When Li4BeO2(O2) (space group Cmcm, orthorhombic) is calculated with HSE06 hybrid DFT, the net moment is 0.00 μB per atom. When AgCuF4 (space group P21/c, monoclinic) is calculated with r2SCAN meta-GGA, the volume is 12.4 Å³ per atom.